Simulation summary

- MnHfO3 (R-3, #148), for T = 600 K: r2SCAN+U cubic anharmonic force as a percentage of the harmonic force at classical thermal displacements 21, 100 × τ_4ph⁻¹/τ_total⁻¹ for heat-carrying modes 16, tunnelling contribution as a percentage of thermal conductivity 16